[r2SCAN meta-GGA] double perovskite Cs2NaScF6: bulk modulus B0 = 41 GPa
[r²SCAN+rVV10] SrCeF6 (Amm2): bulk modulus B0 = 81 GPa
[r2SCAN meta-GGA] MgMnO3 ilmenite: bulk modulus B0 = 184 GPa
[r2SCAN meta-GGA] Gd2Ni2Ga (Immm, orthorhombic): bulk modulus B0 = 92 GPa
[r2SCAN meta-GGA] LiRhIrGa4 (P4/mmm, tetragonal): bulk modulus B0 = 137 GPa
[r2SCAN meta-GGA] Lu2RhIn8 (P4/mmm, tetragonal): bulk modulus B0 = 73 GPa
[r2SCAN meta-GGA] Heusler Ni2ZrAl: bulk modulus B0 = 164 GPa
[r2SCAN meta-GGA] Ba2TaO3(BO3) (Cc, monoclinic): bulk modulus B0 = 99 GPa
[r²SCAN+U] SrFe12O19 (P63/mmc): bulk modulus B0 = 183 GPa
[r2SCAN meta-GGA] CeIr3B2 (P6/mmm, hexagonal): bulk modulus B0 = 259 GPa
[r2SCAN meta-GGA] ZrBeP (P63/mmc, hexagonal), treated as non-magnetic: bulk modulus B0 = 153 GPa
[r2SCAN meta-GGA] La2YbO4 (Fd-3m, cubic): bulk modulus B0 = 98 GPa
[r2SCAN meta-GGA] HfVMoN (P4/nmm, tetragonal): bulk modulus B0 = 230 GPa
[r2SCAN meta-GGA] ordered Hf0.5Zr0.5ReTc (R3m, rhombohedral): bulk modulus B0 = 251 GPa
[r2SCAN meta-GGA] TlYTe2 (R-3m, rhombohedral): bulk modulus B0 = 33 GPa
[r2SCAN meta-GGA] Ta2NbB6 (P6/mmm): bulk modulus B0 = 310 GPa